DFT results

| compound | theory | result |
|---|---|---|
| insertion of Al(OH) into the HOH₂Si–SH bond | CCSD(T) at the basis limit | well depth of the reactant complex 28.49 kJ/mol; ΔE‡_ins 77.67 kJ/mol; reaction energy E_rxn -102.89 kJ/mol |
| insertion of Al(NH₂) into the H₃Si–NH₂ bond | CCSD(T) at the basis limit | well depth of the reactant complex 24.31 kJ/mol; ΔE‡_ins 46.68 kJ/mol; reaction energy E_rxn -137.63 kJ/mol |
| insertion of SnF₂ into the H₃Si–F bond | CCSD(T) (PySCF, jul-cc-pV(D+d)Z) | well depth of the reactant complex 41.14 kJ/mol |
| the insertion of Al(SiH3) into H3Si-Cl | CCSD(T) at the basis limit | well depth of the reactant complex 15.49 kJ/mol; ΔE‡_ins 23.68 kJ/mol; reaction energy E_rxn -196.93 kJ/mol |
| insertion of AlH into the H₃SiH₂Si–NH₂ bond | CCSD(T) at the basis limit | well depth of the reactant complex 49.16 kJ/mol; ΔE‡_ins 8.22 kJ/mol; reaction energy E_rxn -183.54 kJ/mol |